First-principles data

Crystal, Symmetry, Case, Theory, Result, experiment
ramsdellite TiO2, Pnma, "(100) surface, 14.1 Å film", r2SCAN, surface energy 0.68 J/m^2, "TiO2 (rutile, P42/mnm): mean surface energy = 2.2 J/m² (anhydrous surface)"
cobalt silicide Co3Si, -, "(100)-oriented film, thickness ~8 Å, Rh replacing the outermost Co atoms", PBEsol, average nearest-neighbor distance 2.413 Å; geometric thickness (center to center of the outermost atoms) 6.201 Å; minimum distance d_min from a substitution site to any atom in the rest of the slab 2.436 Å, -